Computed values

[DFT-LDA] ordered Cd0.25Hg0.75Se (space group R3m, no. 160), at 0.5 GPa (remark: without LO-TO splitting): highest phonon wavenumber at q = 0 (without LO–TO splitting) = 195 cm^-1
[GGA-PBEsol] KNaMg2Sn4O10F2 (space group C2/m) (remark: without LO-TO splitting): highest phonon wavenumber at q = 0 (without LO–TO splitting) = 746 cm^-1
[r²SCAN] BaPtAu4 (space group Cmmm, no. 65), at 4 GPa (remark: without LO-TO splitting): highest phonon wavenumber at q = 0 (without LO–TO splitting) = 186 cm^-1
[PET-OMat-S+D3(BJ) (machine-learned potential)] ordered NbAs0.5P0.5 (space group Pc, no. 7), +1.8% shear, axes [100] and [010] (remark: without LO-TO splitting): highest phonon wavenumber at q = 0 (without LO–TO splitting) = 376 cm^-1